Simulation summary

rhombohedral RbHoO₂(10-14) grown on cubic K₂Se(110) was studied in r2SCAN+rVV10, where its work of separation equals 0.402 J/m², its shortest film–substrate distance equals 2.67 Å and its dipole-induced potential shift at the interface equals -0.0861 eV. Within r2SCAN+rVV10, A15 Nb₃Au(111) grown on hexagonal Mn₅Ge₃(0001) is found to have a work of separation of 3.76 J/m², a shortest film–substrate distance of 2.45 Å and a work function difference (Nb₃Au minus Mn₅Ge₃) of 0.172 eV. Within r2SCAN+rVV10, body-centered tetragonal Pa(101) grown on tetragonal Sn(100), fit 3 is found to have a work of separation of 2.54 J/m², a shortest film–substrate distance of 3.11 Å and a work function difference (Pa minus Sn) of -0.428 eV. trigonal MgCl₂(0001) grown on tetragonal La₂O₂Te(101) was studied in r2SCAN+rVV10, where its work of separation equals 0.257 J/m², its shortest film–substrate distance equals 3.27 Å and its dipole-induced potential shift at the interface equals -0.0212 eV. Within r2SCAN+rVV10, I4/mmm TiAl3(001) on Fm-3m Au(111), fit 2 is found to have a work of separation of 3.40 J/m², a shortest film–substrate distance of 2.67 Å and a work function difference (TiAl₃ minus Au) of -0.886 eV. Within r2SCAN+rVV10, tetragonal CuInS₂(101) grown on tetragonal AlInAs₂(100) [zincblende (110)] is found to have a work of separation of 1.07 J/m², a shortest film–substrate distance of 2.30 Å and a dipole-induced potential shift at the interface of 0.116 eV. P63/mmc SrIn2P2(10-10) on F-43m InP(110) was studied in r2SCAN+rVV10, where its work of separation equals 0.825 J/m², its shortest film–substrate distance equals 2.55 Å and its dipole-induced potential shift at the interface equals -0.956 eV. Pm-3m ScRh3(100) on Fm-3m Cu(100) was studied in r2SCAN+rVV10, where its work of separation equals 3.88 J/m², its shortest film–substrate distance equals 2.49 Å and its work function difference (ScRh₃ minus Cu) equals 0.317 eV. face-centered cubic Au(100) grown on P-Ti₃AlC(100), fit 2 was studied in r2SCAN+rVV10, where its work of separation equals 3.93 J/m², its shortest film–substrate distance equals 2.72 Å and its work function difference (Au minus Ti₃AlC) equals 1.47 eV. P-31c Ti6O(10-10) on Fm-3m TaN(100) was studied in r2SCAN+rVV10, where its work of separation equals 3.66 J/m², its shortest film–substrate distance equals 2.02 Å and its work function difference (Ti₆O minus TaN) equals 0.201 eV. Within r2SCAN+rVV10, face-centered cubic Pt(110) grown on orthorhombic HfTe₅(010) is found to have a work of separation of 1.78 J/m², a shortest film–substrate distance of 2.56 Å and a work function difference (Pt minus HfTe₅) of 0.892 eV. Fddd TiGe2(010) on P63/mmc Al5C3N(0001) was studied in r2SCAN+rVV10 (remark: this method failed a lab check: work of separation), where its work of separation equals 0.728 J/m².